PBE0-D3(BJ)//ωB97X-D3(BJ) gives gaseous MoOCp(CO)(NO) an energy of the triplet relative to the singlet of 26.8 kJ/mol.